Calculated properties

* Ca2C (P4/mmm, #123): a learned potential, harmonic, on a structure that the potential relaxed and DFT didn't lowest zone-center optical phonon frequency (MLIP, imaginary shown as negative) 72 1/cm, highest Γ-point phonon frequency without LO-TO splitting (machine-learning potential) 1653 1/cm, minimum phonon frequency over cell-doubling q-points with a machine-learned interatomic potential (negative values denote imaginary frequencies) 39 1/cm, frequency of the most unstable phonon mode with a machine-learned interatomic potential (negative, or 0 if all modes are stable) 0 1/cm, upper limit of the phonon spectrum predicted by an ML potential 1654 1/cm, average vibrational frequency calculated with a machine-learned force field 268 1/cm
* InCdAgSe3 (I-42d, #122), (105) surface plane: r2SCAN+rVV10 surface formation energy 0.50 J m⁻²
* AgBiCr2O8 (I-4): BSE on r2SCAN oxygen K-edge XANES linear dichroic signal 0.81 Mb, Bethe-Salpeter exciton binding energy E_b of the first O 1s absorption peak 1.3 eV
* PdK2O2 (Immm, #71): DD-r2SCANH with spin-orbit coupling bandgap difference (lowest direct − fundamental, DD-r2SCANH) 0.20 eV
* TbOF (P21/c): HSE06 (remark: 4f levels left out) theoretical E_gap 6.51 eV
* Y2TeI2 (R-3m, #166), (0001) surface plane: r2SCAN+rVV10 E_vac − E_F 3.52 eV
* Al2LaSi2 (P-3m1, #164): r2SCAN shear modulus G 43 GPa, Young's modulus E 109 GPa
* orthorhombic NiGe (Pnma): r2SCAN proportion of the positive part of the thermal expansion coefficient α at 300 K cancelled by phonons with Grüneisen parameter γ < 0, from the r2SCAN functional 0.00 %, direction-averaged CLTE at 300 K (full QHA with r2SCAN) 13.2 ppm/°C, thermal stress coefficient on Si (CTE from r2SCAN) 2.52 MPa/K
* V2CaO5 (Pmmn, #59): r2SCAN crystal density 3.70 g/cc, energy relative to competing phases -13 meV per atom, cohesive energy per atom 6.12 eV per atom
* LiSr3Tl (Cmcm): r2SCAN second-largest principal plasma energy ħω_p as a fraction of the largest 0.90, solar absorptance of a flat surface 42 %, luminous transmittance in daylight (200 nm film) 0.00 %, quasi-static Q_LSPR (−ε_1/ε_2) at 555 nm 0.36, optical reflectance for 555 nm light 46 %, variation of reflectance R with polarisation at 555 nm 8 points
* Ti2CS (P6_3/mmc, #194): r2SCAN width of the hyperbolic energy window 0.00 eV, chroma √(a*² + b*²) 12, CIELAB lightness 73, CIELAB a* 2, CIELAB yellow-blue coordinate b* 12, plasma energy (minimum over polarisation directions) 2.44 eV
* scheelite-type CaMoO4 (I41/a): Boltzmann equation in r2SCAN relative coherence contribution to the lattice thermal conductivity at 300 K (BTE, r2SCAN) 10.90 %, lattice thermal conductivity anisotropy ratio κ_max/κ_min at 300 K (BTE, r2SCAN) 1.09, lowest directional κ_L at 300 K (r2SCAN) 3.29 W/m·K, mean phonon Γ/ω at 300 K (r2SCAN BTE) 2.43 %, average lattice thermal conductivity at 300 K from the Boltzmann transport equation with r2SCAN 3.49 W/m·K; vs experiment: thermal conductivity 3.97 W/(m K) (298 K)